Calculated properties

At the PET-MAD-S 1.6 (machine-learned potential) level, Hf2LiGa (Fm-3m, no. 225) (remark: without LO-TO splitting) shows an ω_max(Γ) of 356 cm⁻¹.
According to r²SCAN, Na2MnSnS4 (I-4, no. 82) (+3% biaxial strain in the (001) plane) has a highest zone-center phonon frequency of the computed cell of 351.7 cm⁻¹, a largest on-site spin moment of 4.340 Bohr magnetons, an elastic strain energy of 2.820 meV per atom and a mean in-plane stress (negative in compression) of 0.658 GPa.
At the LDA level, TiTeHI (R3m) shows a directionally averaged hole effective mass (harmonic mean) of 0.897 mₑ, an arithmetic mean of the Voigt and Reuss shear moduli of 25.18 GPa, a VRH Young's modulus of 62.86 GPa, an elastic tensor component C11 of 141.2 GPa and an elastic tensor component C12 of 40.07 GPa.
According to HSE06, V2AlC MAX phase (P63/mmc) has an average DOS within approximately ±0.2 eV of the Fermi level of 0.430 states/eV per atom.
At the r²SCAN level, TaMoRu4Rh2 (P4/mmm, no. 123) shows a density ρ of 12.93 g cm⁻³, an average nearest-neighbor distance of 2.683 Å, a lattice parameter along the a axis of 5.441 Å, a lattice parameter c of 3.849 Å and an average distance from the Mo site to its 12 nearest neighbors of 2.699 Å.
According to HSE06, NbIn2 (P4/mmm, no. 123) has an average DOS within approximately ±0.2 eV of the Fermi level of 0.279 states/eV per atom, an avg. Fermi velocity v_F of 7.516 10⁵ m/s, an arithmetic mean of the Voigt and Reuss shear moduli of 32.04 GPa, a VRH Young's modulus of 87.12 GPa, an elastic tensor component C11 of 211.8 GPa and an elastic tensor component C12 of 33.91 GPa.
According to r2SCAN+rVV10, Y2Ni2Ga (Immm, no. 71) (+1.5% biaxial strain in the (001) plane) has a computed band-gap energy of 0.0 eV.
According to PBEsol, In4AlNSb4 (R3m, no. 160) has an E_f of 0.2 eV/atom.
At the LDA level, Na2MnSnSe4 (I-4, no. 82) shows a largest on-site spin moment of 3.943 Bohr magnetons.
According to PET-OMat-S (machine-learned potential), manganese disilicide (MnSi2) (I4/mcm, no. 140) has a lowest optical-branch frequency at the BZ center (negative for an imaginary mode) of 197.4 cm⁻¹.
According to HSE12s, DyIrSi3 (I4mm, no. 107) has a magnetic moment per atom of 1.0 Bohr magnetons per atom.
At the GFN1-xTB (tight binding) level, Pb4SnTe5 (R-3m, no. 166) (-3% biaxial strain in the (0001) plane, other dimensions held) shows a lowest optical-branch frequency at the BZ center (negative for an imaginary mode) of 52.84 cm⁻¹.
At the PBEsol+D4+SOC level, Na2ThP2 (P-3m1, no. 164) shows a cell volume per atom of 24 Å³ per atom.
At the r²SCAN level, PdPt2As2 (R-3m, no. 166) shows a density ρ of 12.32 g cm⁻³, an average nearest-neighbor distance of 2.499 Å, a lattice parameter along the a axis of 3.762 Å, a lattice parameter c of 21.33 Å and an average distance from the As site to its 6 nearest neighbors of 2.569 Å.
At the PBEsol level, Y2ZrP3 (I4/mmm, no. 139) (+1% biaxial strain in the (001) plane, other dimensions held) shows an average DOS within approximately ±0.2 eV of the Fermi level of 0.264 states/eV per atom, an elastic strain energy of 3.588 meV per atom and a mean in-plane stress (negative in compression) of 2.775 GPa.
At the r²SCAN level, TaNb4 (I4/mmm, no. 139) shows a cell volume per atom of 18 Å³ per atom.